Computed values

DFT-PBE gives cinnabar-type mercury telluride a lattice parameter c of 10.40 Å, a density of 8.240 g/cm^3, an average nearest-neighbor distance of 2.752 Å and a shortest interatomic distance of 2.752 Å. In experiments on HgTe (coloradoite, F-43m), the density is 8.0855 g/cm³ (X-ray). DFT-PBE gives PbSnSeTe (space group R3m, no. 160) (remark: doubtful: this method may have relaxed the cell to another structure than the given one) a lattice parameter c of 22.47 Å. DFT-PBEsol gives a Ni dopant on a Ru site in RuCoSi (space group P-62m, no. 189) (doped with 16.7% nickel) a lattice parameter c of 2.709 Å, a ⟨dNN⟩ (dopant site, 12-fold coordination) of 2.518 Å and a volume change per atom of -2.608 %. r²SCAN+D3(BJ) predicts that a Br dopant on a Se site (site 6 of 7) in TiPt3SSe7 (space group Pm, no. 6) (doped with 14.3% bromine) (remark: doubtful) has a lattice parameter c of 11.32 Å. DFT-PBEsol gives a Sb dopant on a Ta site (site 4 of 4) in Ta8N5 (space group P4/mmm, no. 123) (doped with 12.5% antimony) a lattice parameter c of 8.944 Å, a ⟨dNN⟩ (dopant site, 4-fold coordination) of 2.238 Å and a volume change per atom of 3.792 %. DFT-PBEsol predicts that Zn on a lattice site in hcp copper (4.17% Zn doping, -1.2% biaxial strain in the (0001) plane) (remark: doubtful: differences from other cells or methods may come from unequal k-meshes, smearings or other settings) has a lattice parameter c of 4.201 Å, a ⟨dNN⟩ (dopant site, 12-fold coordination) of 2.535 Å and a volume change per atom of 0.758 %. PBE+D3(BJ) predicts that an I dopant on a Te site (site 3 of 3) in ordered La2S1.5Te1.5 (space group Cm, no. 8) (1 out of 9) (remark: doubtful) has a lattice parameter c of 19.33 Å. DFT-PBEsol predicts that As substituting for Te (site 5 of 6) in MgZnTe2 (space group P3m1) (16.7% As) (remark: doubtful) has a lattice parameter c of 21.94 Å. DFT-PBEsol predicts that Pt4Al2P3I3 (space group P3m1, no. 156) (remark: doubtful) has a lattice parameter c of 5.422 Å. DFT-PBEsol predicts that Bi substituting for Mo in TiMoN (space group I41md) (25% Bi) has a lattice parameter c of 8.531 Å, a ⟨dNN⟩ (dopant site, 3-fold coordination) of 2.613 Å and a volume change per atom of 11.93 %. PBE+D3(BJ) predicts that a Br dopant on a Se site (site 1 of 3) in ordered WS0.5Se1.5 (space group P3m1, no. 156) (1 out of 12) (remark: doubtful) has a lattice parameter c of 12.63 Å, a ⟨dNN⟩ (dopant site, 3-fold coordination) of 2.611 Å and a volume change per atom of -0.535 %. DFT-r2SCAN gives a N dopant on a C site (next to 3 Si and 1 Sn) in ordered Ge0.5SiSn0.5C (space group P3m1, no. 156) (1 out of 8) a lattice parameter c of 8.703 Å, a ⟨dNN⟩ (dopant site, 4-fold coordination) of 2.166 Å and a volume change per atom of 0.756 %. rev-vdW-DF2 gives Bi substituting for Te (next to 3 W) in WMoTe4 (space group P-6m2) (1 in 16) (remark: doubtful) a lattice parameter c of 14.16 Å. DFT-PBE predicts that W substituting for Ti in anti-CdI2-type Ti2O (space group P-3m1) (25% W) has a lattice parameter c of 5.028 Å, a ⟨dNN⟩ (dopant site, 3-fold coordination) of 2.367 Å and a volume change per atom of 1.615 %. DFT-r2SCAN gives Cu substituting for Ni in NiSi (space group Pmmn) (1 in 16) a lattice parameter c of 4.681 Å, a ⟨dNN⟩ (dopant site, 10-fold coordination) of 2.501 Å and a volume change per atom of 0.645 %. DFT-PBE predicts that a Cl dopant on a S site in tin disulfide (space group I41/amd, no. 141) (1 out of 16) (remark: doubtful) has a lattice parameter c of 10.59 Å. DFT-r2SCAN predicts that wurtzite lithium bromide has a lattice parameter c of 6.669 Å. PBE+D3(BJ) predicts that a Sn dopant on a Ti site in TiPBr (space group Pmmn, no. 59) (1 out of 8) (remark: doubtful) has a lattice parameter c of 7.705 Å and a volume change per atom of 4.601 %. DFT-PBEsol predicts that GaVC2 (space group P1, no. 1) has a lattice parameter c of 13.08 Å. DFT (LDA) predicts that a B dopant on a Si site in La2Si3O9 (space group P63/m, no. 176) (1 out of 6) has a lattice parameter c of 9.838 Å, a ⟨dNN⟩ (dopant site, 4-fold coordination) of 1.461 Å and a volume change per atom of -3.295 %. r²SCAN+rVV10 gives a P dopant on a Se site (6-fold site) in GeSb2Se2Te2 (space group R3m, no. 160) (1 out of 8) (remark: doubtful) a lattice parameter c of 40.77 Å. DFT-PBEsol gives a Si dopant on an In site in corundum-type indium oxide (doped with 25% silicon) (remark: doubtful) a lattice parameter c of 14.36 Å. DFT-PBEsol gives ordered Ba0.5Sr0.5ZrO3 (space group P4/mmm, no. 123) (remark: doubtful) a lattice parameter c of 8.313 Å. PBE+D3(BJ) gives a Br dopant on a Se site (site 1 of 2) in ordered In0.25Ga0.75Se0.5S0.5 (space group P3m1, no. 156) (doped with 12.5% bromine) (remark: doubtful) a lattice parameter c of 15.77 Å.